First-principles data

## second transition state in the aqueous cleavage of the Si-Si bond of Si(OH)3-SiH3 (a cluster model of silicon) by HF2⁻, 1 further explicit water, etchant at 1 mol/L, associative path; at this point: Si-Si breaks and 3 H transfers
B3LYP-D4/C-PCM results
Si–Si distance to the leaving group: 3.319 Å
magnitude of the unstable-mode frequency: 66 cm-1